Simulation summary

Crystal, Space group, System, Functional, Remark, Result
orthorhombic Ru2Si, Pnma, -, r²SCAN + spin-orbit coupling + Boltzmann transport, the same calculation in r2SCAN missed its lab check; the mean free path is too short for Boltzmann transport to be reliable, "phonon-limited electrical resistivity along a at 295 K 62.4 micro-ohm cm; phonon-limited electrical resistivity along b at 295 K 26.7 micro-ohm cm; electrical resistivity due to phonon scattering at 295 K, current along c 55.3 micro-ohm cm; average electrical resistivity over crystal directions at 295 K, phonon scattering only 41.9 micro-ohm cm"
cubic Ni2ScAl, Fm-3m, -, r²SCAN + Boltzmann transport with electron-phonon scattering, this method missed its lab check, "intrinsic (phonon-limited) resistivity ρ at 295 K 13.6 micro-ohm cm; electron mean free path at 295 K, ρλ/ρph 6.61 nm"
NaCl-type tin monophosphide, -, -, RPBE + Boltzmann transport with electron-phonon scattering, the same calculation in r2SCAN missed its lab check, "intrinsic (phonon-limited) resistivity ρ at 295 K 10.8 micro-ohm cm; electron mean free path at 295 K, ρλ/ρph 8.70 nm"
L12 TaRh3, -, -, PBEsol + Boltzmann transport, the same calculation in r2SCAN missed its lab check, intrinsic (phonon-limited) resistivity ρ at 295 K 7.93 micro-ohm cm; intrinsic (phonon-limited) resistivity ρ at 373 K 10.3 micro-ohm cm; intrinsic (phonon-limited) resistivity ρ at 673 K 19.2 micro-ohm cm
TaPd2, Immm, axes a < b < c, PBEsol + Boltzmann transport with electron-phonon scattering, the same calculation in r2SCAN missed its lab check, "phonon-limited electrical resistivity along a at 295 K 11.0 micro-ohm cm; phonon-limited electrical resistivity along b at 295 K 10.6 micro-ohm cm; electrical resistivity due to phonon scattering at 295 K, current along c 26.9 micro-ohm cm; phonon-limited electrical resistivity at 295 K from the direction-averaged conductivity 13.5 micro-ohm cm; electron mean free path at 295 K, ρλ/ρph 6.90 nm"
cubic MgAg2In, Fm-3m, -, r²SCAN + Boltzmann transport with electron-phonon scattering, this method missed its lab check; the lattice has imaginary phonons at 295 K in one or more functionals, "intrinsic (phonon-limited) resistivity ρ at 295 K 6.04 micro-ohm cm; electron mean free path at 295 K, ρλ/ρph 20.0 nm"
half-Heusler MgAuSn, F-43m, -, r²SCAN + Boltzmann transport, this method missed its lab check, intrinsic (phonon-limited) resistivity ρ at 295 K 7.35 micro-ohm cm; intrinsic (phonon-limited) resistivity ρ at 373 K 9.41 micro-ohm cm; intrinsic (phonon-limited) resistivity ρ at 673 K 17.2 micro-ohm cm
ScCu2Si2, I4/mmm, -, r²SCAN + Boltzmann transport, this method missed its lab check, "phonon-limited electrical resistivity along a at 295 K 9.29 micro-ohm cm; electrical resistivity due to phonon scattering at 295 K, current along c 10.5 micro-ohm cm; average electrical resistivity over crystal directions at 295 K, phonon scattering only 9.66 micro-ohm cm"